DFT results

Calculations on MgIr2Sn2 (P-3m1, #164) with SevenNet-l3i5 (machine-learned potential) (remark: without LO-TO splitting) yield a highest Γ-point phonon frequency of 240 cm⁻¹.
With DFT-PBEsol, we obtain for Ga3In2 (R-3m, #166) (remark: without LO-TO splitting) a highest Γ-point phonon frequency of 154 cm⁻¹.
Calculations on VCr2AlB4 (Pmmm, #47) with DFT-HSE06 (remark: without LO-TO splitting) yield a highest Γ-point phonon frequency of 916 cm⁻¹.
With EAM (force field), we obtain for WPtNi6 (P4/mmm, #123) (remark: without LO-TO splitting) a highest Γ-point phonon frequency of 301 cm⁻¹.
With PET-MAD-S 1.6 (machine-learned potential), we obtain for Ba2AgAuIn (Imm2) (remark: without LO-TO splitting) a highest Γ-point phonon frequency of 103 cm⁻¹.
Calculations on Cs2Ca2PAs (P4mm) with DFT-PBEsol (remark: without LO-TO splitting) yield a highest Γ-point phonon frequency of 235 cm⁻¹.
Calculations on GaAl2P3 (P3m1, #156) (-1.6% uniaxial deformation along [0001]) with GFN1-xTB (tight binding) (remark: without LO-TO splitting) yield a highest Γ-point phonon frequency of 404 cm⁻¹.
Calculations on anti-CdI2-type ditantalum carbide with DFT-PBEsol (remark: without LO-TO splitting) yield a highest Γ-point phonon frequency of 668 cm⁻¹.